compound & method & remark & shortest In–Te bond length, charge state -2 [angstrom] & Bader charge on In (q = -2) [e] \\
\hline
In-for-Mo substitution in a freestanding 2H-phase MoTe₂ monolayer & HSE06 & such sites, shapes and spins missed their lab check & 2.86 & 0.92 \\